First-principles data

Compound & Symmetry & Method & Result \\
\hline
BaCuAsS3 & No. 55 & r²SCAN & shortest As–S distance 2.26 Å; shortest Cu–S distance 2.34 Å; shortest Ba–S distance 3.08 Å \\
Ni2PtCu3 & No. 166 & r²SCAN & shortest Ni–Cu distance 2.53 Å; shortest Ni–Pt distance 2.55 Å \\
W2Mo5 & No. 166 & r²SCAN & shortest Mo–Mo distance 2.73 Å; shortest W–Mo distance 2.73 Å; shortest W–W distance 2.73 Å \\
Zr2OS3 & No. 12 & r²SCAN & shortest Zr–O distance 2.15 Å; shortest Zr–S distance 2.53 Å \\
BiIn2SnTe4 & No. 10 & r²SCAN+rVV10 & shortest In–Te distance 3.15 Å; shortest Sn–Te distance 3.15 Å; shortest Bi–Te distance 3.16 Å \\
Ca6MgPd2 & No. 71 & r²SCAN & shortest Ca–Pd distance 2.87 Å; shortest Mg–Pd distance 2.89 Å; shortest Pd–Pd distance 2.89 Å; shortest Ca–Mg distance 3.38 Å \\
La2AgAl2 & No. 12 & r²SCAN & shortest Ag–Al distance 2.67 Å; shortest La–Ag distance 2.93 Å \\
Mn5CrO12 & No. 12 & r²SCAN+U+rVV10 & shortest Mn–O distance 1.90 Å; shortest Cr–O distance 1.91 Å \\
KUS3 & No. 221 & r²SCAN+rVV10 & shortest U–S distance 2.59 Å; shortest K–S distance 3.66 Å \\
ZrCrCo4 & No. 216 & r²SCAN & shortest Co–Co distance 2.40 Å; shortest Cr–Co distance 2.82 Å; shortest Zr–Co distance 2.82 Å \\
K3LaO3 & Imma & r²SCAN & shortest La–O distance 2.23 Å; shortest K–O distance 2.60 Å \\
Y4RuCu & C2/c & r²SCAN & shortest Y–Ru distance 2.73 Å; shortest Y–Cu distance 2.92 Å \\
CrNi6Rh & P-6m2 & r²SCAN & shortest Ni–Ni distance 2.45 Å; shortest Cr–Ni distance 2.53 Å; shortest Ni–Rh distance 2.53 Å \\
SrLaPd5Ge2 & No. 123 & r²SCAN & shortest Pd–Ge distance 2.46 Å; shortest Pd–Pd distance 3.01 Å; shortest Sr–Pd distance 3.01 Å; shortest La–Pd distance 3.25 Å \\
CaIr2SiAs & No. 129 & r²SCAN & shortest Ir–Si distance 2.37 Å; shortest Ir–As distance 2.45 Å; shortest Ca–As distance 3.18 Å \\
SrNiPdZn & No. 160 & r²SCAN & shortest Ni–Zn distance 2.49 Å; shortest Pd–Zn distance 2.52 Å; shortest Sr–Ni distance 2.92 Å \\
Sr2AgTe3 & Cmcm & r²SCAN+rVV10 & shortest Ag–Te distance 2.79 Å; shortest Sr–Te distance 3.25 Å \\
Cs4Y3NpS8 & R-3m & r²SCAN+rVV10 & shortest Y–S distance 2.77 Å; shortest Np–S distance 2.82 Å; shortest Cs–S distance 3.44 Å \\
RbCe2Se3 & No. 194 & r²SCAN+rVV10 & shortest Ce–Se distance 2.97 Å; shortest Rb–Se distance 3.42 Å \\
Sc2Pd4ZnSn & No. 166 & r²SCAN & shortest Sc–Pd distance 2.69 Å; shortest Pd–Zn distance 2.71 Å; shortest Pd–Sn distance 2.81 Å \\
LiMn2O4 & No. 12 & r²SCAN+U & shortest Mn–O distance 1.90 Å; shortest Li–O distance 1.97 Å \\
Ca3AuSn3Bi2 & No. 189 & r²SCAN+rVV10 & shortest Au–Sn distance 2.90 Å; shortest Ca–Au distance 3.15 Å; shortest Sn–Bi distance 3.22 Å \\
Ag4AuSn & Amm2 & r²SCAN & shortest Ag–Ag distance 2.86 Å; shortest Ag–Au distance 2.89 Å; shortest Ag–Sn distance 2.96 Å \\
MgTiPt6 & P4/mmm & r²SCAN & shortest Pt–Pt distance 2.74 Å; shortest Ti–Pt distance 2.74 Å; shortest Mg–Pt distance 2.78 Å \\
SrNi2Bi2 & No. 139 & r²SCAN & shortest Ni–Bi distance 2.58 Å; shortest Sr–Bi distance 3.61 Å \\
Ag6Au3In2 & C2/m & r²SCAN & shortest Ag–Ag distance 2.86 Å; shortest Au–In distance 2.92 Å \\
BaAgMnCl6 & No. 163 & r²SCAN+U+rVV10 & shortest Mn–Cl distance 2.46 Å; shortest Ag–Cl distance 2.67 Å; shortest Ba–Cl distance 3.06 Å \\
Ac2PaPuN6 & No. 14 & r²SCAN & shortest Pu–N distance 2.07 Å; shortest Pa–N distance 2.24 Å; shortest Ac–N distance 2.64 Å \\
LaMg3Zn3 & P63/m & r²SCAN & shortest Mg–Zn distance 2.74 Å; shortest La–Zn distance 3.08 Å \\
AgMn2S4 & No. 227 & r²SCAN & shortest Mn–S distance 2.42 Å; shortest Ag–S distance 2.45 Å \\
LaAtBr2 & No. 11 & r²SCAN+rVV10 & shortest La–Br distance 3.09 Å; shortest La–At distance 3.41 Å \\
ordered Cs0.5Rb0.125K0.375H & No. 166 & r²SCAN+rVV10 & shortest K–H distance 2.88 Å; shortest Rb–H distance 2.94 Å; shortest Cs–H distance 3.07 Å \\